According to r2SCAN, YAgAl (C2/m) has an interband contribution to ε2 at 0.5 eV of 59, an interband contribution to ε2 at 0.75 eV of 45, an interband contribution to ε2 at 1 eV of 40, an interband contribution to ε2 at 1.25 eV of 28, an interband contribution to ε2 at 1.5 eV of 20 and an interband contribution to ε2 at 2 eV of 12.
According to r2SCAN, the Cu-Au-Bi compound Cu4AuBi (F-43m) has an interband contribution to ε2 at 3 eV of 13 and an interband contribution to ε2 at 5 eV of 6.1.